Simulation summary

When monoclinic SiTe2 in C2/c is calculated with rVV10 (remark: doubtful: it relaxed to a cell whose proportions differ from the given one's by over 8%), the highest zone-center phonon frequency of the computed cell is 380.0 cm-1. When cubic Cs2SrMnI6 in Fm-3m is calculated with PBEsol, the highest zone-center phonon frequency of the computed cell is 138.2 cm-1, the largest on-site spin moment is 4.462 μB, the ν_VRH is 0.318, the v_L (polycrystal) is 2.565 km/s, the polycrystalline shear wave velocity is 1.326 km/s and the Debye temperature derived from elastic moduli is 125.9 K.